the isolated neutral Sr–Sb diatomic system (lowest electronic state found, positive if the Sb end is positive) was studied in scalar-relativistic r²SCAN, where its dipole moment μ at an interatomic distance of 0.7 Å equals -4.48 D, its dipole moment μ at an interatomic distance of 0.8 Å equals -4.36 D, its dipole moment μ at an interatomic distance of 0.9 Å equals -4.72 D, its dipole moment μ at an interatomic distance of 1 Å equals -5.18 D, its dipole moment μ at an interatomic distance of 1.1 Å equals -5.50 D and its dipole moment μ at an interatomic distance of 1.2 Å equals -5.61 D.